DFT-r2SCAN predicts that WTeO6 (P6/mmm) (under biaxial strain of +2.4% in the (11-20) plane) has a cell volume per atom of 15.2 Å3/atom.
HSE12s gives Ni3AgSn3 (Cm) a cell volume per atom of 17.1 Å3/atom.
DFT-HSE06 predicts that CsCuC2 (P4/mmm) has a ΔHf of 0.23 eV atom⁻¹.
PBEsol+D3 predicts that CuPt-ordered In0.5Ga0.5Sb (remark: doubtful: it includes the strain energy of another functional's geometry) has a ΔHf of -0.08 eV atom⁻¹.
DFT-PBEsol predicts that Ti3Ga4 (Immm) (same cell size and shape as Zr3Ga4) has an average DOS within approximately ±0.2 eV of the Fermi level of 0.708 states/eV per atom.
MACE-MPA-0 (machine-learned potential) predicts that HfNb3Co8Al4 (Pm-3m) has a longitudinal sound speed in the polycrystalline material of 6.099 km/s, a transverse sound velocity vt of the polycrystalline aggregate of 3.023 km/s and a Debye temperature (elastic) of 427.9 K.
MACE-MPA-0 (machine-learned potential) gives YInCu2O2Se2 (P4mm) a lowest Γ-point phonon frequency excluding acoustic modes (imaginary reported as negative) of -36.11 1/cm.
OFR2 gives MgY2Ag (Amm2) an average DOS within approximately ±0.2 eV of the Fermi level of 1.257 states/eV per atom, a mean magnitude of the group velocity on the Fermi surface of 2.393 10⁵ m/s and an energy relative to the P4/mmm phase of 86.02 meV atom⁻¹.
DFT-r2SCAN gives PbSnTe2 (P4/mmm) a cell volume per atom of 33.6 Å3/atom.
DFT-HSE06 predicts that MgLi3 (Pm-3m) has a cell volume per atom of 20.4 Å3/atom.
PET-OMat-S (machine-learned potential) gives Ni6Ga2In (C2/m) a ΔHf of -0.15 eV atom⁻¹.
DFT-PBEsol gives YAu4Li2 (I4/mmm) a R(589 nm) of 56.08 %, a RI at 589 nm of 2.445, an extinction coefficient κ (λ = 589 nm) of 3.225, a RI at 193 nm of 0.936 and an extinction coefficient κ (λ = 193 nm) of 1.752.